Q: What does DFT (PBE) give for Ba3FeTe4Br (space group I4/mcm)?
A: The formation enthalpy is -1.32 eV per atom.

Task: estimate the r2SCAN+rVV10 result for Al(OH)2F·2H2O (space group Imm2).
Answer: formation enthalpy -1.71 eV per atom

Q: What does r2SCAN+rVV10 give for Rb2LiSb (space group Fm-3m) (NM calculation)?
A: The formation enthalpy is -0.24 eV per atom.

Q: What does r2SCAN+U give for NaMnSbO4 (space group Imma)?
A: The formation enthalpy is -1.83 eV per atom.

Q: What does DFT (r2SCAN) give for CoPd2Be2 (space group I4/mmm)?
A: The formation enthalpy is -0.34 eV per atom.

Q: What does r2SCAN+D4 give for (SOCl2)2(Cl2) (space group P21/c)?
A: The formation enthalpy is -0.57 eV per atom.

Task: estimate the DFT (r2SCAN) result for ThMnAsN (space group P4/nmm).
Answer: formation enthalpy -1.44 eV per atom

Q: What does DFT (r2SCAN) give for BaNpN2 (space group P63/mmc)?
A: The formation enthalpy is -1.26 eV per atom.